## p(2×2)-reconstructed Ge(100) slab (initially adsorbate-free, tilted dimers) with F added at a surface density of 3.1 nm⁻², recoil ejection of GeF from the surface, single trajectory, recoil energy 5.666 eV, whole GeF group kicked along the outward surface normal, 3 Ge–Ge bonds to the surface, group's Ge atom 1.67 Å below the topmost atom, 1.28 nm² cell, 0 K
r2SCAN molecular dynamics results
restoring force on GeF at 174.07 fs: 0.52 eV/Å
restoring force on GeF at 219.84 fs: 0.20 eV/Å